* O vacancy with 2 N in place of 2 O beside it near the interface of amorphous HfO$_{2}$ on amorphous In$_{2}$O$_{3}$, in the amorphous HfO$_{2}$, 2.0 Å away from interface 1: HISS (remark: one site in one model; includes a wider rearrangement of the stack; the same calculation in HSE06 missed its lab check) transition level above valence band of amorphous In2O3 (+3/+2) 2.47 eV